Simulation summary

Ti2GeO6 (C2, no. 5) was studied in GGA-PBE (remark: doubtful), where its electron effective mass m* equals 1.70 m_e. Within GGA-PBE, PbTi2SnO6 (Fm-3m, no. 225) (remark: doubtful) is found to have an electron effective mass m* of 0.64 m_e. Within GGA-PBE, Ba2HfZrO6 (Fm-3m) (-2% biaxial strain in the (001) plane) is found to have an electron effective mass m* of 0.45 m_e. TiSiC2 (Cm, no. 8) (cell parameters taken from HfSiC2) was studied in TPSS, where its electron effective mass m* equals 0.97 m_e. Sc2YAlO6 (R3) was studied in GGA-PBE (remark: doubtful), where its electron effective mass m* equals 1.81 m_e. In the lab, SiC (α, P63mc) shows an electron mass of 0.6 m_e (averaged effective mass). 2H-silicon carbide was studied in DFT-LDA, where its electron effective mass m* equals 0.36 m_e. SnSi3O8 (P3, no. 143) was studied in DFT-LDA, where its electron effective mass m* equals 0.73 m_e. Ba3ZrTi2O9 (Cmmm, no. 65) (uniaxial [100] strain of +1.6%) was studied in GGA-PBE (remark: doubtful: the result may have an error that comes from the set-up or the analysis), where its electron effective mass m* equals 0.67 m_e.